Simulation summary

Within r2SCAN meta-GGA, copper chromium disulfide (CuCrS₂) (space group R3m) is found to have a formation energy per atom of -0.77 eV/atom.